crystal & case & functional & remark & impurity segregation energy from substitutional solution in bulk silicon, energetically most favourable site (negative if bound) [eV] \\
\hline
B substituting for Si at the Σ3 (111)[1-10] symmetric tilt grain boundary in diamond-cubic Si & charge state q = 0, one solute per 1.16 nm² of boundary & DFT (PBEsol) & not checked against measurements; a carrier is delocalized, so it depends on the cell's size & 0.00 \\